[DFT (LDA)] tetragonal GaAl5FeY2 (space group I4mm, #107) (remark: doubtful: it includes the strain energy of another functional's geometry): formation energy referenced to the Fm-3m phases of Y2FeGa6 and Y2FeAl6 = 2.536 meV atom⁻¹